Calculated properties

- GaLaZn (space group Pnma): r2SCAN meta-GGA energy above competing phases 8 meV/atom, states at Fermi level 0.32 per eV per atom
- GdLiO2 (space group P2_1/m): r2SCAN meta-GGA formation energy -3.01 eV/atom
- KSe4Ta2 (space group P-6m2): DFT (PBE) net magnetic moment 0.00 μB/atom
- orthorhombic P2W, (010) facet: PET-MAD (on structures that it relaxed, not DFT) barrier to splitting gaseous H2 by a learned potential, which relaxed the structures 0.21 eV, barrier to splitting adsorbed H2 by a learned potential, which relaxed the structures 0.30 eV
- AlO24Rh5V6 (space group C2/m): DFT-LDA net magnetic moment 0.00 μB/atom
- CsCu2NbTe4 (space group Ama2): r²SCAN+rVV10 net magnetic moment 0.00 μB/atom
- Ca2PtY (space group P2_1/c): r2SCAN meta-GGA calculated band gap 0.00 eV
- MgO: MgO with 2 B and 1 C added, and 1 Mg removed, in charge state −2, structure 0e812d: our DFT code (PBEsol) energy from the start -2.06 eV
- CsRh2AsP (space group I4mm), (001) surface, another cut: DFT (PBE) surface energy 0.42 J/m2
- AsNiSi3 (space group P-3m1): r2SCAN meta-GGA density 4.02 g/cm³, cohesive energy 4.49 eV/atom, states at Fermi level 0.257 per eV per atom
- CaGeRh (space group Pnma): DFT (PBEsol) net magnetic moment 0.00 μB/atom
- ScSe2Tl (space group R-3m), (0001) facet: r²SCAN+rVV10 surface energy 0.34 J/m2
- BaYPb (space group Pnma), (001) surface: DFT (PBE) surface energy 0.54 J/m2
- AlBaGeH (space group P3m1): HSE06 hybrid DFT calculated least direct gap 1.64 eV
- ClInO (space group Pmmn): r²SCAN+rVV10 formation energy -1.72 eV/atom
- LaAl6 (space group P42/mnm): r2SCAN meta-GGA calculated band gap 0.00 eV
- GaLiSi (space group F-43m): r²SCAN+rVV10 formation energy -0.23 eV/atom
- AlN: AlN with 1 C and 3 O added, and 1 Al and 2 N removed, in charge state −1, structure 9ed55f: our DFT code (PBEsol) energy from the start -7.34 eV
- CuI–20% CuBr solid solution with 10^16.5 cm⁻³ Li doping, grown at 350 °C (anion share 1): VASP (PBEsol with hybrid band edges) log10 of the holes per cm³ 19.19, log10 of the compensating charge per cm³ 18.25
- BaCaSi (space group Pnma), (101) surface: r²SCAN+rVV10 ionization energy 2.42 eV
- LiBaAl4O6N (space group P63mc): r2SCAN meta-GGA volume 11.9 Å³/atom
- O-doped Al40Ga5In2B1N48: VASP (PBEsol, Makov-Payne) (+/−) depth -0.325 eV, optical ionisation energy 1.17 eV
- Bi2CuS4Tl (space group R3m): r2SCAN meta-GGA density 6.87 g/cm³, cohesive energy 3.20 eV/atom
- Ge with 10% Si, doped with 10^19.8 cm⁻³ Ga, grown at 900 °C: our DFT code (r²SCAN) log10 of the holes per cm³ 19.80, acceptor level 0.0116 eV, log10 of the solubility per cm³ 20.92
- I3Mg2 (space group P-31m), (20-21) facet: r²SCAN+rVV10 (remark: perhaps lowered by a distortion) surface energy 0.10 J/m2
- FNa3O4Sc2 (space group R-3m): DD-r²SCANH excess of the least direct gap over the band gap by DD-r2SCANH 0.61 eV
- BC2N (space group Amm2): r²SCAN+rVV10 volume 8.8 Å³/atom
- beryllium-doped GaP with a dopant concentration of 10^16.4 cm⁻³, annealed at 375 °C after growth at 725 °C, an anion share of 0 and a hydrogen partial pressure of 10^−1.5 bar: VASP (PBEsol with hybrid band edges) log10 of the holes per cm³ 16.39, supersaturation -0.800 eV
- BaSrPtSb (space group F-43m): r²SCAN+rVV10 formation energy -0.80 eV/atom
- aluminum-doped silicon grown at 1000 °C with a dopant concentration of 10^18 cm⁻³: VASP (PBEsol with hybrid band edges) (remark: in holes, at the solubility limit) log10 of the doping limit per cm³ 19.16
- Hg5In2Te8 (space group P-4m2), (001) surface: DFT (PBE) surface energy 0.01 J/m2
- Sn2Th (space group Cmcm), (010) facet: DFT (PBE) surface energy 0.96 J/m2